{"formula": "oxygen interstitial defect in amorphous In-Ga-Zn oxide of metal composition In:Ga:Zn = 1:3:2", "case": "at a site where it rests at charge 0 as a peroxide ion, with O bonded to Ga at 1.96 Å, Zn at 2.13 Å, and O bonded to Ga at 1.94 Å, Ga at 2.19 Å, Fermi level at the conduction band minimum, against ½O2", "xc": "HSE06", "remark": "a learned potential made the glass; not checked against measurements, and a related check on crystals missed; one site in one model", "E_f (q = 0) [eV]": 0.62, "E_f (q = -2) [eV]": -1.50}
{"formula": "CH2CCH adsorbate on Ru(10-11)", "xc": "rev-vdW-DF2", "remark": "this method missed its lab check", "formation energy w.r.t. CH4(g) + H2(g) [eV]": 1.94}
{"formula": "CH3CNCH3 on the Co/Si-terminated (110) surface of CoSi2", "xc": "RPBE//rev-vdW-DF2", "remark": "the same calculation in rev-vdW-DF2 missed its lab check", "formation energy referenced to gas-phase CH4, NH3 and H2 [eV]": 3.23}
{"formula": "a Si vacancy near the interface of Si4O5N2 on Si(001)", "case": "3.3 Å into the Si from interface 2, at a site bonded to 4 Si, Fermi level at the VBM of Si, against Si", "xc": "r2SCAN", "remark": "one site in one model; includes a wider rearrangement of the stack; not converged with the cell's size; not checked against measurements", "E_f (q = +2) [eV]": 3.00}